{"formula": "VAl3", "sg": "I4/mmm", "case": "(101) surface, outer planes as cut: Al/Al/Al/V at depths of 0.0/0.9/1.7/2.6 Å, axes: 3.8 × 3.8 × 8.3 Å", "xc": "r2SCAN+rVV10//rev-vdW-DF2", "remark": "not checked against measurements", "WF [eV]": 4.70}
{"formula": "molybdenum disilicide (MoSi2)", "case": "crystal surface cut parallel to the (3 2 -1) plane, C11b structure, unreconstructed, vicinal to (110), second lowest-energy edge termination in PBEsol at midway chemical potentials, whose least coordinated atom is Si with 5 neighbours, with 1 more Si atom per period than the crystal and its terraces would have", "xc": "LDA on rescaled PBEsol geometries", "remark": "not checked against measurements", "WF [eV]": 4.88}